rev-vdW-DF2 gives Ta(HI)NI3_ad on N-term. ε-TaN(10-11) (remark: some starts fell apart, so it may be short-lived) a minimum adsorbate–surface Ta–N distance of 2.05 Å.